## Hf4ZrN5 (R-3m), neutral Zr-on-Hf antisite (site 2 of 2), 30-atom cell, from the pure elements
MACE-MPA-0 (machine-learned potential) results
defect formation energy: 0.2 eV

## WMoSi4 (Cmmm)
DFT (r2SCAN) results
cell volume per atom: 13 Å³ per atom

## rhombohedral intermetallic NiFe (R-3m), (10-10)-oriented surface, 4.3 Å thin film
PET-OMat-S (machine-learned potential) results
surface formation energy: 2.3 J m⁻²

## trigonal niobium molybdenum carbide NbMoC2 (P-3m1)
DFT (r2SCAN) results
DOS within ~0.4 eV of EF: 0.590 states/eV per atom

## Ba2SrPbSn4O12 (I4/mmm)
DFT (r2SCAN) results
density: 7.421 g/cm^3
average nearest-neighbor distance: 2.215 angstrom
a-axis lattice constant: 5.806 angstrom
lattice constant c: 16.41 angstrom
average nearest-neighbor distance around Pb (CN = 12): 2.892 angstrom
average nearest-neighbor distance around Sr (CN = 12): 2.878 angstrom

## cubic Na4HF3 (Pm-3m)
DFT (PBEsol) results
theoretical band gap: 5.2 eV

## rock-salt SrO (Fm-3m), (001) surface, 7.7 Å film
PBE+D4 results
conduction band minimum below the vacuum level: 1.0 eV
experiment: SrO (Fm-3m): electron affinity = 1 eV

## monoclinic Si3Ge2C (Pm)
DFT (PBE) results
theoretical band gap: 0.0 eV

## monoclinic W3S5Se (Cm), sheet, 2-layer-thick film
hybrid DFT (HSE06) results
theoretical direct gap Eg,dir: 2.316 eV

## cubic intermetallic Li2AgCd (F-43m), (100)-oriented surface, 6.9 Å thin film
DFT (PBEsol) results
average nearest-neighbor distance: 2.700 angstrom
film thickness (nucleus to nucleus): 4.613 angstrom
min. internuclear distance: 2.649 angstrom

## cubic cadmium oxide CdO (F-43m), (110)-oriented surface, 7.3 Å thin film
optB88-vdW results
conduction band minimum below the vacuum level: 5.3 eV

## hexagonal tungsten molybdenum sulfide WMo3S8 (P-6m2)
DFT (PBE) results
remark: doubtful: it includes the strain energy of another functional's geometry
ΔHf: -0.9 eV/atom

## orthorhombic iridium nickel germanide IrNiGe2 (Pmn21)
revPBE results
remark: doubtful: it includes the strain energy of another functional's geometry
ΔHf: -0.3 eV/atom

## CoCu (P-6m2), (11-20) surface, 3.7 Å film
DFT (PBE) results
remark: doubtful: it includes the strain energy of another functional's geometry
surface formation energy: 2.5 J m⁻²

## trigonal magnesium cadmium zinc sulfide MgCdZn2S4 (P3m1), (11-20)-oriented surface, 5.9 Å thin film
DFT (r2SCAN) results
conduction band minimum below the vacuum level: 3.3 eV

## hexagonal tungsten phosphide WP (P-6m2), neutral P-site vacancy (VP), calculated in a cell of 36 atoms
DFT (PBEsol) results
DOS within ~0.4 eV of EF: 0.461 states/eV per atom